Formula & Space group & System & Functional & Remark & Result \\
\hline
MgCd3S3Se (11-20) surface & P3m1 & 8.3 Å slab & DFT-LDA & doubtful: it includes the strain energy of another functional's geometry & surface energy 0.49 J/m2 \\
Ta3W2Mo & P4/mmm & - & EAM (force field) & - & elastic constant C44 112.2 GPa; Poisson's ratio (Hill average) 0.317; longitudinal speed of sound in a polycrystal 4.676 km/s; transverse speed of sound in a polycrystal 2.421 km/s; elastic Debye temperature 315.3 K \\
WPt4Cu3 & I4/mmm & - & DFT (PBEsol) & - & density of states within about 0.2 eV of the Fermi level 0.540 states/eV per atom; shear modulus (Hill average) 92.31 GPa; Young's modulus (Hill average) 245.5 GPa; elastic constant C11 325.7 GPa; elastic constant C12 209.5 GPa; elastic constant C13 195.8 GPa \\
ScBi2Se4Cl & C2/m & - & DFT (PBEsol) & - & hole mass (harmonic mean over directions) 0.484 m_e \\
Mg3ZrPd4 & P4/mmm & Pd_Mg× (8-fold site), 32-atom supercell, elemental reference states & r2SCAN meta-GGA & - & formation energy 0.99 eV \\
In6PSb5 (100) surface & C2 & 20.4 Å slab & DFT (PBEsol) & - & ionization energy 4.56 eV \\
U2O4BrCl & - & 2D sheet & HSE06 hybrid DFT & - & electron affinity 5.09 eV \\
Ti2NbAl3 & P-3m1 & - & SevenNet-l3i5 (machine-learned potential) & - & formation energy -0.29 eV/atom \\
Sc2HfSiO7 & Cm & - & r2SCAN meta-GGA & - & calculated widest gap near the Fermi level 5.108 eV; calculated gap between filled and empty levels 5.108 eV \\
RuCu2Al6 & P-3m1 & - & WC & - & density of states within about 0.4 eV of the Fermi level 0.389 states/eV per atom \\
Pd2CuIn (100) surface & I4/mmm & 6.1 Å slab & optB88-vdW & - & work function 4.68 eV \\
Ga3Al3N4P2 & P-4m2 & Al_P×, simulation box of 48 atoms & r²SCAN+D4 & doubtful: the moment doesn't fit the electron count, so bands are partly filled on this k-mesh & net spin moment of the cell 0.667 μB; largest spin moment on one atom 0.118 μB \\
Ag2Tl2S3Te & P1 & - & DFT (PBEsol) & - & calculated band gap 0.00 eV \\
MoRh2Zn & P4/mmm & - & r2SCAN meta-GGA & - & density of states within about 0.2 eV of the Fermi level 0.582 states/eV per atom; mean Fermi velocity 5.589 10⁵ m/s \\
Cd4ZnSeTe4 & I-4m2 & - & PBEsol+U & - & hole mass (harmonic mean over directions) 0.137 m_e \\
BaMg2LaCo & P4/mmm & V_La×, 30-atom supercell, elemental reference states & HSE06 hybrid DFT & doubtful: it includes the strain energy of another functional's geometry & formation energy 2.10 eV \\